1. Pb₄S₄SeZn in R3m: DFT (PBEsol) formation enthalpy -0.51 eV per atom
2. CHfNZr in P4/mmm: PET-OMAD-S (machine-learned potential) elastic stiffness c44 130.4 GPa, Poisson's ratio (Hill) 0.223, polycrystalline longitudinal elastic wave velocity vl 6.645 km/s, polycrystalline shear wave velocity 3.968 km/s, Debye temperature from elastic constants 571.0 K
3. CoLaSi in P4/nmm: PBEsol+DMFT max. long-lived d moment (PM state) 0.335 μ_B, largest instantaneous d-shell magnetic moment 1.423 μ_B, QP mass enhancement 1.619
4. Al₂Ga₃N₃Sb₂ in R3m: DFT (PBEsol) (remark: doubtful) density of states within about 0.2 eV of the Fermi energy 0.185 states/eV per atom